## free-standing Hf0.5Zr0.5O2 slab (parent phase: antipolar orthorhombic Pbca, orientation: (001), cation layers: 6), indexed on a 10.0 × 5.2 × 5.1 Å cell, Hf and Zr in alternate planes, in-plane lattice relaxed, with areas as cut, bare
r²SCAN on r²SCAN+rVV10 geometries results
remark: not checked against measurements
γ_surf (mean of both faces): 1.88 J m⁻²
E − E(bulk monoclinic P21/c): 555.1 meV per cation
polymorph energy of the bulk from which the slab was cut, measured from the monoclinic (P21/c) bulk: 41.3 meV per cation
absolute value of the vacuum-level discontinuity across the film: 0.00 eV

## Si-doped t-ZrO2 (P42/nmc) at 6.25% of cation sites, with dopants filling successive neighbouring cation planes perpendicular to the polar-phase b axis, σ = 0, Zr30Si2O64 supercell
r²SCAN+rVV10 results
remark: not checked against measurements
pseudocubic lattice parameter, shortest axis: 5.069 Å
intermediate pseudocubic lattice constant: 5.069 Å
long-axis lattice parameter of the pseudocubic cell: 5.155 Å

## Ti at the Σ3 (111)[1-10] symmetric tilt grain boundary in bcc Mo, substituting for Mo, 2.91 solute atoms per nm²
r²SCAN + Landauer transport results
remark: this method missed its lab check on pure metals' clean boundaries; the solute hardly binds there; the solute's site lies off the boundary plane; may not be converged
solute-induced increase in specific grain boundary resistance: 0.017 fΩ m²
Sharvin-corrected specific resistance: 0.804 fΩ m²
mean probability of electron backscattering at the interface: 49.3 %
Landauer conductance per unit area: 0.6133 ×10¹⁵ S/m²

## gaseous Co(CO)3(NO), name: tricarbonyl(nitrosyl)cobalt
r²SCAN-D4//ωB97X-D3(BJ) results
IP_vert: 8.84 eV

## Ir(111) (clean surface), F atom (bonded to Ir of the surface; one of 3 alike) of reacted ClF3 (split into Cl (on Ir) and 3 × F (on Ir)), at a coverage of 0.98/nm²
r²SCAN+rVV10 results
remark: other products may be lower
adsorbate–surface F–Ir bond length: 1.94 Å
vertical distance above the highest heavy atom of the adsorbate-free surface: 2.0 Å

## scission of the Al-N bond in [Al(OH)3-NH2]⁻ (a model cluster for AlN in alkaline media) by HF2⁻ in aqueous solution, extra explicit waters: 3, etchant: 1 M, path: new group binds to the metal first
DLPNO-CCSD(T)/CBS//B3LYP-D4 plus ωB97M-V/SMD solvation results
remark: this method missed its lab check; the change with temperature is unreliable; continuum solvation is poor at so high a charge; the metal has fewer neighbors than in many solids, so may react far more easily than its film; the metal may hold too few waters; ωB97M-V's barriers on metals are below measured ones
log10(k_Eyring/s⁻¹) per bond at 80 °C with 1 mol/L etchant: 10.6

## gallium zinc oxide (amorphous, 5 Ga per 1 Zn), Ga atom (bonded to 4 O at 1.81 to 1.92 Å), no defects, quench #2
HSE06 on r²SCAN geometries results
remark: such values missed their lab check; a learned potential made the glass; the sign means little, as η is near 1
⁷¹Ga quadrupole coupling constant (C_Q): 15.2 MHz

## 4H-SiC in P63mc, vanadium (V, which isn't a vacancy) on Si's site next to interstitial F, 4H polytype, charge +2, Cs symmetry, atom: the defect's F, with 1 C and 1 V as neighbours
PBEsol at r²SCAN's lattice results
highest local vibrational mode (LVM) frequency with only this atom allowed to move: 736 cm⁻¹

## amorphous InGaZnO4 with 6.9 OH per nm², reaction O-SiH2(NHtBu)* + H2O → O-SiH2(OH)* + tBuNH2 (co-reactant's ligand exchange; following O-H* + SiH2(NHtBu)2 → O-SiH2(NHtBu)* + tBuNH2; the grafted Si is bonded to one O of the surface), 1.16 nm² cell
ωB97M-V//r²SCAN+rVV10 results
remark: not checked against measurements; one patch of a glass that a learned potential made
pre-reaction adsorption energy, negative when bound: -0.65 eV
ΔE_rxn from the separated reactants to the separated products: -0.38 eV
reaction energy ΔE, separated reactants → adsorbed products (before desorption): -1.01 eV
desorption energy of the gaseous product: 0.63 eV

## Sc(MeCp)3 adsorbed on hydroxylated α-Al2O3(0001), with 15.3 bridging OH per nm², coverage 0.73 per nm², intact
ωB97M-V//r²SCAN+rVV10 results
remark: not checked against measurements; partly dissociated, with a bond stretched by over 18%
adsorbate binding energy E_b (more negative = stronger binding): -0.99 eV

## gas-phase dissociative ionization e⁻ + Mg(NH2)(NEtMe) → Mg(NEtMe)⁺ (rearranged) + NH2 + 2 e⁻
PBE0-D3(BJ)//ωB97X-D3(BJ) results
remark: not checked against measurements
thermodynamic threshold (T = 0 K): 10.09 eV

## MgO in the rock-salt structure, (111)-oriented film under -2% biaxial strain, space group R-3m, pseudocubic setting with a ≤ b ≤ c
DFT (PBEsol) results
remark: the same calculation in PBEsol on the r2SCAN+rVV10 structure missed its lab check
ion-clamped dielectric constant in the a direction: 3.14
optical dielectric constant along the b axis: 3.14
ε_∞ along c: 3.14

## V atom occupying the molybdenum site next to adsorbed atomic hydrogen in a single 2H-MoTe2 layer in vacuum
hybrid DFT (HSE06) results
thermodynamically stable charge state with the Fermi level at mid-gap: 0.00 e
maximum stable defect charge q_max: 0.00 e
most negative thermodynamically stable charge: -1 e

## gas-phase addition of SiH4 to MoO2I2 to form MoO(SiH3)(OH)I2
ωB97M-V//ωB97X-D3(BJ) results
remark: not checked against measurements
ΔH of reaction at 298 K: 21.2 kJ mol⁻¹
reaction Gibbs energy Δ_rG at 100 °C and 1 bar: 72.0 kJ mol⁻¹
reaction Gibbs energy Δ_rG at 200 °C and 1 bar: 85.5 kJ mol⁻¹
reaction Gibbs energy Δ_rG at 300 °C and 1 bar: 98.8 kJ mol⁻¹
reaction Gibbs energy Δ_rG at 400 °C and 1 bar: 111.8 kJ mol⁻¹

## tetragonal BaTiO3, arsenic incorporated on the titanium sublattice
r²SCAN with HSE06 band edges results
remark: the perfect host is probably unstable at 0 K; this method missed its lab check
most positive thermodynamically stable charge state: 1 e
minimum stable charge q_min: -1 e

## unmodified Cu2O (111) surface, ordered monolayer of the phosphonic acid C10H6F17O3P (R-PO(OH)2 → RPO3H* + H*, R = 1H,1H,2H,2H-perfluorodecyl, H* on a surface anion), coverage 1.61 molecules nm⁻², 1 per surface cell
BEEF-vdW on rev-vdW-DF2 geometries results
remark: not checked against measurements; a non-stoichiometric surface may be more stable; protons moved, so the layer isn't quite the equation's product; includes a rearrangement of the surface
monolayer formation energy per molecule from the uncoated substrate and the vapor (negative values favorable): -2.49 eV

## otherwise clean Si(001)-2×1, with its top three layers of Ge, reaction Cl* + H* → HCl(g) (recombinative desorption) at neighbouring atoms of two dimers in one row (Ge-Cl and Ge-H), slab model with a 2.36 nm² lateral cell
RPBE//r²SCAN+rVV10 results
remark: r2SCAN+rVV10 missed its lab check on barriers; a state with two lone dangling bonds may have a lower, spin-polarized form
E_a: 1.06 eV
energetic span δE, max(E_j − E_i) with state j after state i, desorption included: 1.06 eV

## InP (F-43m) with Cd replacing 3.7% of the In atoms (7.3×10²⁰ cm⁻³), periodic doping, neutral charge state, lattice vectors held at pristine r2SCAN+rVV10 values, SOC off
TASK on r²SCAN geometries results
remark: not checked against measurements
penetration of the Fermi level into the valence band of the impurity-free host with as many holes in a uniform negative background: 0.204 eV

## indium zinc oxide (amorphous, 1 In per 3 Zn), Zn atom (bonded to 4 O at 1.93 to 2.07 Å), no defects, quench #1
HSE06 on r²SCAN geometries results
remark: such values missed their lab check; a learned potential made the glass
⁶⁷Zn C_Q: 12.6 MHz

## β-Ga2O3 in No. 12, arsenic incorporated on the oxygen sublattice, three-coordinate oxygen site (two Ga_tet neighbors), defect charge -1, As relaxed off-center, electron–phonon scattering not included, 1 × 10²⁰ defects per cm³, isotropic average
r²SCAN + T-matrix and Boltzmann transport results
remark: this method missed its lab check on dopants that give free carriers; the defect's scattering is probably a little low
300 K lattice thermal conductivity with phonon MFPs boundary-limited to 20 nm: 4.90 W m-1 K-1
300 K lattice thermal conductivity with phonon MFPs boundary-limited to 100 nm: 7.41 W m-1 K-1
300 K lattice thermal conductivity with phonon MFPs boundary-limited to 1000 nm: 11.0 W m-1 K-1

## unmodified tungsten (110), ordered monolayer of the carboxylic acid C11H5F17O2 (R-COOH → RCOO* + ½ H2, R = 1H,1H,2H,2H-perfluorodecyl), coverage 3.54 molecules nm⁻², 1 per surface cell
optB88-vdW on rev-vdW-DF2 geometries results
remark: not checked against measurements; noisy by about 0.05 eV
work function Φ of the uncoated substrate: 5.06 eV

## gas-phase reaction SbF3 → SbF2 + F
PBE0-D3(BJ) results
Sb-F bond length to the leaving ligand in the reactant: 1.886 Å
total Wiberg-Mayer bond order to the leaving ligand: 0.66
relaxed stretching force constant of the bond being broken: 405 N/m
atoms-in-molecules (AIM) charge on the leaving ligand in the reactant: -0.71 e
electronic bond dissociation energy without fragment relaxation: 479 kJ mol⁻¹

## an O vacancy in amorphous In-Ga-Zn oxide (In:Ga:Zn = 1:3:2), mean over samples
r²SCAN + transition-state theory results
remark: a learned potential made the glass; not checked against measurements
log10 D_eff [cm²/s] (T = 100 °C, E_F = CBM, trapping at q = 0): -22.7
log10 D_eff [cm²/s] (T = 200 °C, E_F = CBM, trapping at q = 0): -18.2
log10 D_eff [cm²/s] (T = 300 °C, E_F = CBM, trapping at q = 0): -15.3
log10 D_eff [cm²/s] (T = 400 °C, E_F = CBM, trapping at q = 0): -13.3

## indium gallium oxide (amorphous, 3 In per 1 Ga), In atom (bonded to 6 O at 2.16 to 2.29 Å), no defects, quench #3
r²SCAN with semicore states results
remark: such values missed their lab check, which had only other elements; a learned potential made the glass
C_Q(¹¹⁵In): 229 MHz